Q: What does r²SCAN give for Ti5WRe4 in R-3m?
A: The net spin moment is 0.00 μ_B/atom.

Task: estimate the r²SCAN+rVV10 result for BaCuBr3 in P21/c.
Answer: net spin moment 0.00 μ_B/atom

Task: estimate the HSE06 result for Cs2ZnSnTe4 in I-42m.
Answer: net spin moment 0.00 μ_B/atom

Q: What does r²SCAN give for CuMg14AlO16 in Pmmm?
A: The net spin moment is 0.00 μ_B/atom.

Task: estimate the PBEsol result for CuSn2As3 in Cc.
Answer: net spin moment 0.00 μ_B/atom

Task: estimate the r²SCAN result for DyTaC2 in R-3m (remark: 4f moments left out).
Answer: net spin moment 0.00 μ_B/atom

Task: estimate the r²SCAN+rVV10 result for ScGe2 in Cmcm.
Answer: net spin moment 0.00 μ_B/atom

Q: What does r²SCAN give for Ho2MgSi2 in P4/mbm (remark: 4f moments left out)?
A: The net spin moment is 0.00 μ_B/atom.